First-principles data

crystal & system & theory & remark & result \\
\hline
β-Si3N4(0001) surface with 6.0 Cl atoms and 6.0 NH groups per nm² & reaction N-H* + HfCp(NMe2)3 → N-Hf(C5H5)(NMe2)2* + HNMe2 (HfCp(NMe2)3 = (cyclopentadienyl)tris(dimethylamido)hafnium), supercell area 1.50 nm², p_gas = 10 Pa & transition-state theory on r2SCAN+rVV10 & this method missed its lab check on sticking probabilities; a higher saddle may lie on the way; an unconfirmed saddle; an upper limit; with estimated vibrations & log10(A / s⁻¹) for the reaction from the adsorbed state at 250 °C 8.5; base-10 logarithm of the unimolecular rate constant from the adsorbed state in s⁻¹ at 250 °C -23.9 \\
hydroxylated wurtzite ZnO(0001) (5.6 bridging OH/nm²) & HfCl4 adsorbed on a full inhibitor layer of butanethiol (bound by BuSH + OH* → C4H9S* + H2O; 5.5 per nm²), supercell area 1.44 nm², p_gas = 10 Pa & transition-state theory on rev-vdW-DF2//r2SCAN+rVV10 & not checked against measurements; the polar slab has an unscreened field; with estimated vibrations & base-10 logarithm of the equilibrium fractional coverage of the intact adsorbate at 250 °C, without reactions -10.7 \\
bare Ru(0001) & H2 adsorbed on a full inhibitor layer of methanethiol (bound by MeSH → CH3S* + ½ H2; 6.3 per nm²), 1.57 nm² cell & r2SCAN+rVV10 & this method missed its lab check on layers' densities and losses & molecular adsorption energy, E(surface + molecule) − E(surface) − E(molecule) -0.09 eV \\
a-Ta2O5 slab with 4.7 surface OH per nm² & reaction [C6H6N]* + MoCl5 → Cl* + [C6H6N]MoCl4* at a full inhibitor layer of aniline (bound by aniline + OH* → C6H6N* + H2O; 3.9 per nm²), supercell area 1.27 nm², p_gas = 10 Pa & transition-state theory on r2SCAN+rVV10 & not checked against measurements; from a constrained structure, not a true saddle; its electronic state is in doubt; one patch of a glass that a learned potential made; the adsorbed precursor is ionized, so this holds only at about one per cell; the slab has a lower form; the top may be a constrained point on the way into the layer; the top of the way in, as none of the reaction's own was located; with estimated vibrations & log10(A / s⁻¹) for the reaction from the adsorbed state at 400 °C 12.2; log10 of forward reaction events per site per second at 400 °C, disregarding the reverse reaction 0.8 \\
a-SiO2 slab with 4.1 surface OH per nm² & reaction O-H* + Ru(EtCp)2 → O-Ru(EtCp)* + EtCpH (Ru(EtCp)2 = bis(ethylcyclopentadienyl)ruthenium) at a full inhibitor layer of (dimethylamino)trimethylsilane (bound by SiMe3(NMe2) + H* → SiC3H9* + C2H7N; 2.8 per nm²), less one molecule per cell,, supercell area 1.45 nm², p_gas = 10 Pa & transition-state theory on HSE06-D3(BJ)//r2SCAN+rVV10 & not checked against measurements; one patch of a glass that a learned potential made; the slab has a lower form; with estimated vibrations & log10 k_des (k_des in s⁻¹) for the gaseous product at 250 °C 10.9 \\
hexagonal La2O3(0001) surface with a hydroxyl density of 10.0 OH/nm² & reaction O-H* + Hf(NMe2)4 → O-Hf(NMe2)3* + HNMe2 (Hf(NMe2)4 = tetrakis(dimethylamido)hafnium), supercell area 1.20 nm², p_gas = 10 Pa & transition-state theory on optB88-vdW//r2SCAN+rVV10 & r2SCAN+rVV10 missed its lab check on sticking probabilities; a lower path may exist; other bonds change too; the slab has a lower form; the surface has many forms, and lower ones may exist & log kb (base 10, backward reaction, s⁻¹) at 250 °C 7.5; log10 of the reaction probability at 250 °C 0.0 \\
bare TiN(100) surface & reaction [C2H4S2]H* + MoO2Cl2 → [C2H4S2]MoO2Cl* + HCl at a full inhibitor layer of 1,2-ethanedithiol (bound by ethanedithiol → C2H5S2* + ½ H2; 3.4 per nm²), surface cell area 1.78 nm² & r2SCAN+rVV10 & an unconfirmed saddle; the reference layer relaxed to a lower form & r‡(H–Cl) for the reacting atoms 1.43 Å; r‡(Mo–S) for the reacting atoms 2.50 Å; r‡(S–H) for the reacting atoms 1.81 Å; r‡(Mo–Cl) for the reacting atoms 2.98 Å \\
bare W(110) & reaction HfCp(NMe2)3 → Hf(C5H5)(NMe2)2* + NMe2* (HfCp(NMe2)3 = (cyclopentadienyl)tris(dimethylamido)hafnium) at a full inhibitor layer of butyltrihydroxysilane (bound by Si(nBu)(OH)3 → SiC4H11O3* + ½ H2; 5.4 per nm²), less one molecule per cell,, 1.48 nm² cell & rev-vdW-DF2//r2SCAN+rVV10 & not checked against measurements; from a constrained structure, not a true saddle; the reference layer relaxed to a lower form & ΔETS (vs. separated reactants) 8.43 eV; Ea from the adsorbed state 9.10 eV; TS energy on the inhibited surface relative to that on the uninhibited surface, each at its best site 10.81 eV \\
bare cubic TaN(100), distorted & reaction [C2H3O2]* + Ta(NMe2)5 → NMe2* + [C2H3O2]Ta(NMe2)4* (Ta(NMe2)5 = pentakis(dimethylamido)tantalum) at a full inhibitor layer of acetic acid (bound by AcOH → C2H3O2* + ½ H2; 5.2 per nm²), 1.54 nm² cell, gas at 10 Pa & transition-state theory on rev-vdW-DF2//r2SCAN+rVV10 & not checked against measurements; a structure isn't fully relaxed; from a constrained structure, not a true saddle; the ideal slab's distortion is peculiar to this cell; with estimated vibrations & log10 of the reaction probability at 250 °C -48.1 \\
amorphous HfO2 with a surface F density of 6.7 nm⁻² & MoO2Cl2 adsorbed on a full inhibitor layer of (dimethylamino)trimethylsilane (bound by SiMe3(NMe2) + F* → C2H6N* + SiC3H9F; 2.5 per nm²), less one molecule per cell,, surface cell area 1.19 nm² & r2SCAN+rVV10 & one patch of a glass that a learned potential made; the slab has a lower form & shortest adsorbate–surface Mo–F distance (Mo of the adsorbate, F of the surface) 2.17 Å; shortest adsorbate–surface O–Hf distance (O of the adsorbate, Hf of the surface) 2.19 Å; vertical position of the precursor's Mo atom relative to the topmost non-hydrogen atom of the unperturbed layer, positive above 0.4 Å; Q_Bader(adsorbate) -0.01 e \\
amorphous MoO3 with an OH density of 4.1 nm⁻², as a model of native Mo oxide & reaction Ru(tmm)(CO)3 → Ru(tmm)(CO)2* + CO (Ru(tmm)(CO)3 = tricarbonyl(trimethylenemethane)ruthenium) at a full inhibitor layer of pyridine (bound by pyridine → C5H4N* + H*; 2.0 per nm²), less one molecule per cell,, surface cell area 1.46 nm² & rev-vdW-DF2//r2SCAN+rVV10 & not checked against measurements; from a constrained structure, not a true saddle; one patch of a glass that a learned potential made & ΔETS (vs. separated reactants) 1.13 eV; Ea from the adsorbed state 1.79 eV; TS energy on the inhibited surface relative to that on the uninhibited surface, each at its best site 0.27 eV \\
clean Cu(111) & reaction RuO4 → RuO3* + O* at a full inhibitor layer of butyltrihydroxysilane (bound by Si(nBu)(OH)3 → SiC4H11O3* + ½ H2; 5.4 per nm²), supercell area 1.48 nm², p_gas = 10 Pa & transition-state theory on rev-vdW-DF2//r2SCAN+rVV10 & not checked against measurements; a higher saddle may lie on the way; from a constrained structure, not a true saddle; the inhibitors move aside, over an unknown barrier; the reference layer relaxed to a lower form; with estimated vibrations & base-10 logarithm of the unimolecular rate constant from the adsorbed state in s⁻¹ at 250 °C -17.0 \\
clean Mo(110) & reaction MoF6 → MoF5* + F* at a full inhibitor layer of acetic acid (bound by AcOH → C2H3O* + O* + ½ H2; 3.9 per nm²), surface cell area 1.54 nm² & optB88-vdW//r2SCAN+rVV10 & not checked against measurements; other bonds change too & energy of the adsorbed products relative to the separated reactants -1.78 eV \\
amorphous WO3 with 4.1 OH per nm² (a model of tungsten's native oxide) & reaction O-[C6H11]* + HfCl4 → O-HfCl3* + [C6H11]Cl at a full inhibitor layer of 3-hexyne (bound by hexyne + H* → C6H11*; 2.7 per nm²), less one molecule per cell,, 1.46 nm² cell, gas at 10 Pa & transition-state theory on optB88-vdW//r2SCAN+rVV10 & not checked against measurements; from a constrained structure, not a true saddle; its electronic state is in doubt; one patch of a glass that a learned potential made; other bonds change too; with estimated vibrations & log10(r_net / s⁻¹) per site at 150 °C, competing reactions neglected -20.3; log10(r_net / s⁻¹) per site at 250 °C, competing reactions neglected -16.2; log10(r_net / s⁻¹) per site at 350 °C, competing reactions neglected -13.5 \\
Cu2O(100) with 5.6 μ-OH/nm² (a copper native-oxide model) bearing the O-WF5* product of O-H* + WF6 → O-WF5* + HF & reaction WF5* + H2 → WHF4* + HF, supercell area 1.43 nm², p_gas = 10 Pa & transition-state theory on HSE06-D3(BJ)//r2SCAN+rVV10 & not checked against measurements; the path was followed in a higher electronic state & log10(r_net / s⁻¹) per site at 150 °C, competing reactions neglected -16.2; log10(r_net / s⁻¹) per site at 250 °C, competing reactions neglected -12.7; log10(r_net / s⁻¹) per site at 350 °C, competing reactions neglected -10.3; log10(r_net / s⁻¹) per site at 450 °C, competing reactions neglected -8.6 \\
hydroxylated monoclinic ZrO2(-111) with 4.5 bridging OH nm⁻² & reaction O-[C5H13O2Si]* + MoCl5 → O-MoCl4* + [C5H13O2Si]Cl* at a full inhibitor layer of trimethoxy(propyl)silane (bound by Si(nPr)(OMe)3 + H* → SiC5H13O2* + CH4O; 2.3 per nm²), less one molecule per cell,, surface cell area 1.33 nm² & HSE06-D3(BJ)//r2SCAN+rVV10 & not checked against measurements; other bonds change too & energy of the adsorbed products relative to the separated reactants -3.02 eV \\
GaN(0001), with OH on three in four of the top Ga atoms and H2O on the rest & tricarbonyl(trimethylenemethane)ruthenium adsorbed, 1.05 nm² cell & r2SCAN+rVV10 & the polar slab has an unscreened field; the slab has a lower form & shortest adsorbate–surface O–H distance (O of the adsorbate, H of the surface) 2.24 Å; Q_Bader(adsorbate) 0.00 e \\
wurtzite CoO(0001) with 5.7 bridging OH per nm² (a model of cobalt's native oxide) & reaction [C4H9O3P]H* + Hf(NMe2)4 → [C4H9O3P]Hf(NMe2)3* + HNMe2 (Hf(NMe2)4 = tetrakis(dimethylamido)hafnium) at a full inhibitor layer of butylphosphonic acid (bound by BuPO3H2 → PC4H10O3* + H*; 2.8 per nm²), 1.40 nm² cell, gas at 10 Pa & transition-state theory on rev-vdW-DF2//r2SCAN+rVV10 & not checked against measurements; an upper limit; this method nearly closes the oxide's gap; with estimated vibrations & log10 of the reaction probability at 250 °C 0.0 \\
Si0.5Ge0.5(100)-(2×1), with one H on each dimer atom & reaction MoF6 → MoF5* + F* (opening one of the surface's Si-Ge bonds), 1.22 nm² cell & HSE06-D3(BJ)//r2SCAN+rVV10 & not checked against measurements; its electronic state is in doubt; one random arrangement of the alloy & energy of the adsorbed products relative to the separated reactants -0.72 eV \\
a-Al2O3 slab with 7.2 surface OH per nm² & H2 adsorbed on a full inhibitor layer of 1-octanethiol (bound by OctSH + OH* → C8H17S* + H2O; 4.5 per nm²), surface cell area 1.11 nm² & ωB97M-V//r2SCAN+rVV10 & r2SCAN+rVV10 missed its lab check on layers' densities and losses; one patch of a glass that a learned potential made; the slab has a lower form & molecular adsorption energy, E(surface + molecule) − E(surface) − E(molecule) -0.10 eV \\